DFT (r2SCAN) predicts that CrFeIr (space group P-6m2) has a partial DOS of Cr 3d states at EF per eV and Cr atom of 0.49, a partial DOS of Fe 3d states at EF per eV and Fe atom of 0.28 and a partial DOS of Ir 5d states at EF per eV and Ir atom of 0.51.
DFT (r2SCAN) predicts that LiTeF5 (space group Cc) has a CBM effective mass of 1.50 mₑ.
r2SCAN+rVV10 predicts that 119Sn Mössbauer spectroscopy of C10H18I2O4Sn (space group C2/c) has an isomer shift (IS) at the Sn site relative to CaSnO3 or SnO2 of 1.71 mm/s, a Sn quadrupole splitting of 4.01 mm/s, an electric field gradient Vzz at Sn of -48.4 ×10²¹ V/m² and a tin electric field gradient (EFG) asymmetry parameter of 0.03.
DFT (r2SCAN) gives HfTi2InB (space group P4/mmm) an interband contribution to ε2 at 0.5 eV of 34, an interband contribution to ε2 at 0.75 eV of 18, an interband contribution to ε2 at 1 eV of 11, an interband contribution to ε2 at 1.25 eV of 11, an interband contribution to ε2 at 1.5 eV of 17 and an interband contribution to ε2 at 2 eV of 19.
DFT (r2SCAN) predicts that Ta5Al2Sn (space group Fmmm) has a real part of the relative permittivity at 633 nm of 4.8 and an Im(ε) at 633 nm of 23.
DFT (r2SCAN) predicts that Y2SeS (space group R3m) has an average Bader charge of Y of 1.66 e, an average Bader charge of Se of -1.48 e and an average Bader charge of S of -1.84 e.
r2SCAN shifted to the HSE06 gap predicts that YAgSnS3 (space group Pnma) has a RI at 589 nm (along a) of 3.23, a refractive index nb at 589 nm of 3.13 and a refractive index along the c axis at 589 nm of 3.01.
r2SCAN+rVV10 predicts that C7H18N2O6 (space group P2_1) has a n(N 2p) per atom summed over filled states of 3.5 and a DOS-weighted average of E − E_VBM over occupied N 2p states of -7.16 eV.
r2SCAN+rVV10 predicts that CsLi2ScI6 (space group R-3) has an average volume per atom of 41.9 Å3/atom.
DFT (r2SCAN) gives Sc3Ir2Zn (space group Cmmm) a σ_abs/V for a small spherical nanoparticle in water at λ = 400–700 nm of 20 μm²/μm³ and a σ_abs/V for a small spherical nanoparticle in water at λ = 700–1350 nm of 5.0 μm²/μm³.
DFT (r2SCAN) predicts that Ca2P2S6 (space group P2_1/c) has an elastic constant C44 of 26.6 GPa, an elastic constant C55 of 22.5 GPa, an elastic constant C66 of 22.2 GPa, an elastic constant C15 of 0.0 GPa, an elastic constant C25 of -1.5 GPa and an elastic constant C35 of 0.7 GPa.
DFT (r2SCAN) predicts that Zr5Co4Pt (space group P4/mmm) has an average volume per atom of 17.0 Å3/atom.